Computed values

Al4NP2As (P-4m2)
functional: DFT (LDA)
B<sub>0</sub>: 100 GPa

cubic AgSr<sub>2</sub>Zn (Fm-3m, cubic)
functional: DFT (PBEsol)
B<sub>0</sub>: 31 GPa

monoclinic BaCl<sub>2</sub>H (P2/m, monoclinic)
functional: DFT (PBEsol)
B<sub>0</sub>: 34 GPa

Hf2GaC (R-3m)
functional: HISS
B<sub>0</sub>: 153 GPa

W2Mo2GeSi7 (P4mm)
functional: DFT (PBEsol)
B<sub>0</sub>: 220 GPa

TaS2H (R3m)
functional: rVV10
B<sub>0</sub>: 60 GPa

monoclinic CsScTe<sub>2</sub> (C2/c, monoclinic)
functional: DFT (PBEsol)
B<sub>0</sub>: 11 GPa

rhombohedral Al<sub>2</sub>AsP (R-3m, rhombohedral)
functional: hybrid DFT (HSE06)
B<sub>0</sub>: 101 GPa